Formula & Space group & Case & Method & Result \\
\hline
monoclinic ordered Sn₀.₅Ge₀.₃Si₀.₂ & #8 & under biaxial strain of +0.5% in the (001) plane & DFT-PBE & distance from Sn to its farthest first-shell neighbor 2.866 Å; strain perpendicular to the (001) plane -0.355 % \\
Sn4S5Se3 & Cm & -0.8% uniaxial strain along [100] & DFT-PBEsol & distance from Sn to its farthest first-shell neighbor 2.709 Å; avg. transverse strain εT 0.195 % \\
monoclinic Si₆CSn₅ & #8 & -2.4% [100] uniaxial strain & DFT-PBE & distance from Sn to its farthest first-shell neighbor 3.271 Å; avg. transverse strain εT 0.696 % \\
orthorhombic SnSi₂Ge₃ & #44 & under biaxial strain of -1.2% in the (001) plane & DFT-PBEsol & distance from Sn to its farthest first-shell neighbor 2.628 Å; strain perpendicular to the (001) plane 0.960 % \\
Si4CSn3 & Pm & +2% uniaxial strain along [010] & DFT-r2SCAN & distance from Sn to its farthest first-shell neighbor 2.767 Å; avg. transverse strain εT -0.550 % \\
monoclinic GeSn₂N₄ & #6 & P = 2 GPa & DFT-PBEsol & distance from Sn to its farthest first-shell neighbor 2.113 Å; volume change -2.126 % \\
orthorhombic barium metastannate & #74 & -1.6% [001] uniaxial strain & DFT-PBEsol & distance from Sn to its farthest first-shell neighbor 2.071 Å \\
monoclinic ordered Si₀.₅Ge₀.₁₂₅Sn₀.₃₇₅ & #3 & under biaxial strain of -2% in the (001) plane & DFT-r2SCAN & distance from Sn to its farthest first-shell neighbor 2.710 Å; strain perpendicular to the (001) plane 1.633 % \\